First-principles data

Within HSE06 hybrid DFT, oxygen vacancy (V_O) close to the interface between amorphous Hf₀.₅Zr₀.₅O₂ and amorphous SiO₂ (5.6 Å into the amorphous Hf0.5Zr0.5O2 from interface 1, at a site bonded to 3 Zr) (remark: one site in one model; this method missed its lab check) is found to have an isotropic Zr-91 hyperfine coupling constant of the atom with the largest spin density, charge state +1 of -94.1 MHz.